Simulation summary

| crystal | space group | system | functional | remark | result |
|---|---|---|---|---|---|
| a 4-atom In cluster on W(110) | - | unreacted with the surface | PBEsol | the same calculation in r2SCAN+rVV10 missed its lab check | energy of the heaped or upright form less the flat-lying form 1.07 eV |
| perovskite SrTiO₃/CaZrO₃ (111) superlattice | - | 2 and 2 cation planes in turn, stress-free, space group R3, pseudocubic axes a ≤ b ≤ c | LDA | not checked against measurements; omits the quantum motion that keeps real SrTiO3 non-polar | mean polar off-centring of titanium along the a axis 0.099 Å; avg. Ti polar shift ∥ b 0.099 Å; mean polar off-centring of titanium along the c axis 0.099 Å |
| α-aluminium oxide | - | C-on-Al substitution, 1×10²⁰ cm⁻³ neutral defects, each with 1 unpaired electron and carbon relaxed off-center | HSE06 (partly with r2SCAN force constants) + T-matrix and Boltzmann transport | the same calculation in r2SCAN missed its lab check; leaves out scattering by the defect's spin or reorientation | average rate of phonon scattering by defects at 2 THz 0.57 ns⁻¹; average rate of phonon scattering by defects at 3 THz 2.9 ns⁻¹; average rate of phonon scattering by defects at 4 THz 11 ns⁻¹; average rate of phonon scattering by defects at 6 THz 95 ns⁻¹; average rate of phonon scattering by defects at 8 THz 140 ns⁻¹; average rate of phonon scattering by defects at 12 THz 180 ns⁻¹ |
| cubic gallium(III) arsenide | - | Ga-site vacancy adjacent to an O-on-As substitution, charge -1, spin 1/2, about Cs symmetry, nucleus: As with 3 Ga at 2.43 to 2.47 Å, with the most spin, mean of 2 alike | r2SCAN on HSE06 geometries | the isotropic part lacks core polarization; in a test radical the isotropic part was over 25% off the all-electron value | isotropic part of the ⁷⁵As hyperfine interaction 369 MHz; b(⁷⁵As) (anisotropic hf term, A∥ = a + 2b) 81.5 MHz |
| Ta₄N₃ | I4/mmm, #139 | Al-on-Ta substitution, chemically ordered alloy, energetically preferred inequivalent site | RPBE on r2SCAN geometries | not checked against measurements | Al impurity formation energy, referenced to bulk Al and bulk Ta 0.78 eV |
| indium gallium oxide (amorphous, 1 In per 2 Ga) | - | H atom (neighbours Ga at 2.11 Å (which has 4 O); nearest O at 2.28 and 2.28 Å) with the most spin in its sphere at interstitial H (charge 0; as H on metal; nearest metals Ga at 2.1 Å, Ga at 2.5 Å, In at 2.5 Å, Ga at 2.6 Å and Ga at 3.1 Å) | HSE06 on r2SCAN geometries | a learned potential made the glass; this form is never the stable one in HSE06 | s-like net spin within the atom's PAW radius 0.329 electrons |
| aqueous-phase breaking of the Si-Br bond of SiH₃-Br by the F⁻ ion | - | 3 extra explicit H2O, [etchant] = 1 M, associative pathway | B3LYP-D4/C-PCM | this method missed its lab check; rough, as its top isn't a saddle | free energy difference at 25 °C between the two points that fix the ωB97M-V barrier (upper minus lower) 34.5 kJ/mol |
| the gas-phase reaction Rh(EtCp)(cod) → Rh(EtCp) + cod | - | cod: 1,5-cyclooctadiene | a collision-limit estimate on ωB97M(2)//PBE0-D3(BJ) | not checked against measurements | log10(k∞,max/s⁻¹) at 200 °C -22.8; log10(k∞,max/s⁻¹) at 300 °C -15.0; log10(k∞,max/s⁻¹) at 400 °C -9.5 |
| gas-phase DEA pathway of Ir(SiH₃)(CO)₃ with Ir(CO)₃⁻ as the ionic fragment and SiH₃ as the neutral fragment | - | - | CCSD(T)//ωB97X-D3(BJ) | not checked against measurements | thermochemical threshold at 0 K 0.59 eV |
| the reaction AlH(CH3)2* + IrF6* → AlH(CH3)2F* + IrF5* on Al/Ir-terminated IrAl(110) | - | - | rev-vdW-DF2 | this method missed its lab check; a bond is so stretched that an adsorbate may be little more than its pieces; the surface itself rearranges; the barrier may be far too high, as the path may not begin at the reactant's lowest pose; the saddle is mainly another motion than the bond's breaking; further bonds break past the saddle | energy barrier measured from the isolated adsorbed reactants 0.69 eV |
| clean (0001) surface of ruthenium | - | bis(ethylcyclopentadienyl)ruthenium adsorbed on a full inhibitor layer of hexamethyldisilazane (bound by SiMe3(NHSiMe3) → Si2C6H18N* + ½ H2; 1.9 per nm²), 1.57 nm² periodic slab model | optB88-vdW//r2SCAN+rVV10 | not checked against measurements | molecular adsorption energy, E(surface + molecule) − E(surface) − E(molecule) -0.92 eV |
| H-terminated Si(111) except at the reaction site | - | reaction NH3(g) → NH2* + H* (dissociative adsorption) at two neighbouring top atoms (bare Si and bare Si), 1.15 nm² simulation cell | transition-state theory on RPBE//r2SCAN+rVV10 | r2SCAN+rVV10 missed its lab check on barriers | base-10 logarithm of the rate constant (s⁻¹) at 400 °C, with the adsorbed state as the initial state 10.2; base-10 logarithm of the rate constant (s⁻¹) at 600 °C, with the adsorbed state as the initial state 10.7; base-10 logarithm of the rate constant (s⁻¹) at 800 °C, with the adsorbed state as the initial state 11.1; base-10 logarithm of the rate constant (s⁻¹) at 1000 °C, with the adsorbed state as the initial state 11.4 |
| gas-phase abstraction Ru(C6H6)(chd) + CH3 → Ru(cyclo[CH2CHCHCHCHCH])(C6H6) + CH4 | - | chd: 1,3-cyclohexadiene | ωB97X-D3(BJ) | - | reaction entropy change ΔS at 298 K and a pressure of 1 bar -2.6 J/(mol K); ZPE correction to ΔH_rxn 3.4 kJ/mol |
| non-crystalline In–Ga–Zn oxide with [In]:[Ga]:[Zn] = 2:2:1 | - | O atom (bonded to 2 In and 1 Zn at 1.93 to 2.09 Å), quenched sample no. 3, free of defects | r2SCAN with semicore states | such values missed their lab check; a learned potential made the glass | ¹⁷O C_Q 5.67 MHz |
| N at the Ru(0001)/TiN(111) coincidence interface with Ti-terminated TiN | - | one impurity atom per 1.01 nm², near-coincidence match of 16:13 surface cells, in-plane rotation 13.9°, misfit accommodated by straining TiN 0.3% and 0.3% | PBEsol | the same calculation in r2SCAN missed its lab check; an idealized interface, with no sites tried inside the TiN; the conductor would break within itself first | change in ideal work of separation per segregant atom, Rice-Wang thermodynamic model, segregant on the TiN fracture surface (negative if embrittling) -1.30 eV |
| InGaZnO₄ (amorphous, low density, 5.53 g/cm³) | - | In atom (bonded to 4 O and 1 H; to 6 O without the defect; 1.82 Å from the defect) at an O vacancy holding one H (charge +1; as H on metal; the missing O was bonded to 3 In and 1 Zn; nearest metals In at 1.8 Å, In at 2.5 Å, In at 2.8 Å, In at 2.9 Å and Zn at 3.0 Å) | r2SCAN | such values missed their lab check, which had only other elements; a learned potential made the glass | QCC C_Q for In-115 205 MHz; electric-field-gradient (EFG) asymmetry η 0.55 |
| clean (110)-oriented NiAl surface | - | surface Al atom (bonded to 6 Ni and 2 Al, and to Cl of the adsorbate; 0.2 Å above the adsorbate-free surface's top heavy atom; one of 2 alike) beside intact adsorbed AlMeCl2, coverage 1.08 × 10¹⁴ cm⁻² | r2SCAN ΔSCF on r2SCAN+rVV10 geometries | its lab check passed, but had no case like this | aluminum 2p3/2 core-electron binding energy shift (ΔCEBE) from the same level in the substrate 0.46 eV; Al 2p3/2 initial-state shift vs. the substrate line 0.60 eV; final-state (screening) contribution to the Al 2p3/2 binding energy shift from the substrate line -0.14 eV |
| gas-phase reaction Hf(MeCp)(OiPr)3 → Hf(MeCp)(OiPr)2 + OiPr | - | - | PBE0-D3(BJ) | - | initial-state Hf-O bond length for the ligand that is lost 1.925 Å; Σ(Wiberg-Mayer bond orders) to the leaving ligand 0.98; relaxed force constant (1/compliance constant) of the scissile bond 350 N/m; net Bader charge on the leaving group in the reactant -0.66 e; electronic bond dissociation energy without fragment relaxation 506 kJ/mol |
| m-hafnium dioxide | - | H interstitial adjacent to a F-on-O substitution, O site surrounded by 3 Hf atoms averaging 2.08 Å away, m_tot(q = +1) = 1 μB, m_tot(q = 0) = 0 μB, q = +1 not in its ground-state configuration | HSE06 | one charge is never the lowest (negative U); one vibration describes it poorly; such barriers missed their lab check, and real ones can be far lower | classical barrier for electron capture at charge state +1 (configuration-coordinate diagram) 0.24 eV; ΔEb for e⁻ capture (Marcus), initial charge state +1 0.30 eV |
| solid Ga(C7H13N2)(Me)2 (C7H13N2 has SMILES CN=C(C)C=C(C)[N-]C) | - | molecular crystal, space group Pmmn, 2 formula units per primitive cell, hypothetical packing copied from the Al analogue | rev-vdW-DF2 | - | calculated density 1.377 g cm⁻³; shortest lattice parameter 7.384 Å; median of the three unit-cell edge lengths 7.984 Å; longest lattice parameter 9.201 Å; Γ-point frequency of the lowest optical branch 10 cm^-1 |
| regular O atom near the interface of HfO2/SiO2 on Si(001) | - | 1.0 Å into the amorphous SiO2 from interface 1, the upper (001) face of Si against SiO2, total charge +1, reaction: H in a bond of the channel → H on the interface's O | HISS | one path at one site in one model; not checked against measurements | energy of the transition state relative to the final state 1.38 eV |
| rutile stannic oxide | - | As-on-Sn substitution | DD-RSH-CAM | this method missed its lab check | max. stable charge state q 1 e; lowest stable charge state 0.00 e |
| rutile germanium oxide | - | H interstitial adjacent to a Ge-site vacancy, lowest-energy configuration for each charge state | HSEsol | not checked against measurements | trace of the relaxation volume tensor for q = -3, EF at the VBM 6.9 Å^3; Ω_rel for q = -3 with EF at the conduction-band minimum -18.0 Å^3; dE_f/dε_∥ ((001) biaxial strain, tension positive, charge state -3, EF = E_VBM) -236 meV/%; formation energy strain slope, uniaxial tension ∥ [100], q = -3, EF − E_VBM = 0 -62 meV/% |
| hydrogenated amorphous silicon, with 10% H (modelled as H12Si108) | - | one NO molecule, at one cell's lowest site, centred 2.74 Å from the nearest atom of the undisturbed glass, closest contact O to H 2.59 Å | r2SCAN+rVV10 | not checked against measurements; a learned potential made the glass; the search can miss sites where the gas takes an electron or reacts; for the intact gas, which may also react with the glass | incorporation energy E_inc (free-gas reference, negative means bound) -0.44 eV; zero-point correction to the dissolution energy 0.02 eV |
| pristine rhodium (111) substrate | - | O atom (in CO; bonded to C) of reacted COS (split into CO (on Rh) and S (on Rh)), coverage 1.01 × 10¹⁴ cm⁻² | r2SCAN+rVV10 | other products may be lower | d(O–C) 1.18 Å; height above the topmost non-hydrogen atom of the adsorbate-free surface 2.6 Å |
| MgO | Fm-3m | P on O's site, net spin 0 μB at charge +5 and 1 μB at charge +4 | HISS | it has rearranged away from the named sites; one charge is never the lowest (negative U); an unsure charge correction; such values missed their lab check | vertical photoluminescence energy for electron capture at charge +5 2.83 eV; vertical photoionization energy for hole emission from charge state +5 4.98 eV |
| Ru_3/SiO₂(101) (α-cristobalite, 4.9 Si-CH₃ nm⁻²) | - | lowest-energy isomer identified, without surface reaction | r2SCAN+rVV10 | this method missed its lab check; may include a change of the surface itself; rests on an intact structure that is metastable against reacting with the surface | E_detach (one atom to an isolated adatom) 3.39 eV |
| 4H-SiC | P63mc | B on C's site next to O on C's site, in its lowest form at each charge | HSE06 | not checked against measurements | defect level E(+1/0) − Ev, hydrostatic strain with ΔV/V₀ = -1.5% 2.475 eV; defect level E(+1/0) − Ev, hydrostatic strain with ΔV/V₀ = +1.5% 2.364 eV; ε(+1/0) − E_VBM at +2% biaxial (001) strain 2.035 eV; ε(+1/0) − E_VBM for the lowest-energy orientation under [100] uniaxial stress at -1% strain 2.339 eV; ε(+1/0) − E_VBM for the lowest-energy orientation under [100] uniaxial stress at +1% strain 2.278 eV |
| atomic H on the Ru/Si-terminated CsCl-type RuSi(110) surface | - | 9.6 H/nm² adlayer (7 per cell), weakest-bound atom in its most stable position, in the presence of the other adatoms | rev-vdW-DF2 | - | z(H) − z(top atoms of clean surface) 1.52 Å; nearest H–Ru separation 1.64 Å; d(H–H) to the nearest other atom of the adlayer 2.93 Å; AIM atomic charge q_H -0.13 e |
| gaseous PtF5⁺ | - | triplet, cation of: platinum pentafluoride | B2GP-PLYP-D3(BJ)//ωB97X-D3(BJ) | - | Eel(quintet) − Eel(triplet) 0.50 eV |
| gaseous Pb(OH)2 | - | - | PBE0-D3(BJ) | - | minimum Pb-O distance from the central atom to a ligand 2.069 Å; longest Pb-O bond length, centre to ligand 2.091 Å; IAO partial charge of the central Pb atom 1.00 e; atoms-in-molecules (AIM) charge of the central Pb atom 1.24 e |
| non-crystalline In–Ga–Zn oxide with [In]:[Ga]:[Zn] = 4:1:1 | - | In atom (bonded to 6 O at 2.06 to 2.42 Å), quenched sample no. 3, free of defects | LAK on r2SCAN geometries | such values missed their lab check, which had only other elements; a learned potential made the glass | QCC C_Q for In-115 315 MHz |